r²SCAN run on Ru at the Σ7 (321)[-111] symmetric tilt grain boundary in fcc Ir, 1.21 solute atoms per nm² (remark: this method missed its lab check; the solute's site lies off the boundary plane) finished: most negative segregation energy among the sites, from the most stable site in bulk Ir (negative = attractive) = -0.03 eV